At the VASP (PBEsol with hybrid band edges) level, a crystal of WSe2 with tantalum doping of 10^19.3 per cm³, thermally annealed at 425 °C following 1100 °C growth at anion share 0.3 under hydrogen at 10^−3.5 bar shows a log10 p (cm^-3) of 18.30, an acceptor depth of 0.158 eV, a log₁₀ of the solubility C_sol in cm⁻³ of 20.84 and a chemical-potential supersaturation of -0.942 eV.
At the r²SCAN level, Ca2NdMg4Ge4 in No. 12 shows an E_form of -0.6 eV/atom.
At the r2SCAN+rVV10 level, MgBr2 in No. 164 shows a density of 3.85 g/cm^3, an energy relative to competing phases of -929 meV per atom and a cohesion energy of 3.30 eV/atom. When MgBr2 (P-3m1) is measured, the density is 3720 kg/m³ (298 K) and the cohesive energy is 222.9 kcal/mol.
According to VASP (PBEsol), the 4H polytype of SiC containing 10^19.2 Al dopant atoms/cm³ after growth at 1600 °C with anion share 1 has a log10 p (cm^-3) of 18.44, an acceptor depth of 0.160 eV, a log10(compensating charge concentration [cm^-3]) of 13.35 and a chemical-potential supersaturation of -0.652 eV.
According to r²SCAN, Sr2ScSn2 in Cmmm has a magnetization M of 0.0 μB per atom.
According to PBE surface energies in the Wulff construction, Au (A1 structure, Fm-3m) has a percentage of dominant facets of 60.6 %.
According to r²SCAN, NiBe4Al in R3m has an E_form of -0.2 eV/atom.
According to our DFT code (PBE-D4), Zn-based ZIF with Cl at ring position 2 and H at ring positions 4 and 5 has a refractive index of 1.354, a static dielectric constant εs of 2.08 and a density of 1.08 g/cm^3.
At the RPBE level, the (10-12) surface of Ti2NbC3 in P-3m1 shows a hydrogen adsorption energy calculated with the RPBE functional of -0.23 eV, a ΔE_ads(OH) at the RPBE level of 0.09 eV and a H adsorption energy minus OH adsorption energy (RPBE) of -0.32 eV.
At the DFT code (PBEsol) level, GaN: GaN with 1 Si added and 2 Ga removed, in charge state −2, structure bf1947 shows an energy change from the start of -0.56 eV.
According to r2SCAN+rVV10, SrAl2Te4(100) in No. 97 has a surface energy γ of 0.3 J/m2.
According to our DFT code (r2SCAN), rhodium on (110)-oriented silicon capped with 3 atomic layers of AlP has an n-type Schottky barrier height of 0.960 eV.